| crystal | symmetry | functional | theoretical smallest direct gap [eV] |
|---|---|---|---|
| CaBiSe2F | #129 | MS2 | 0.624 |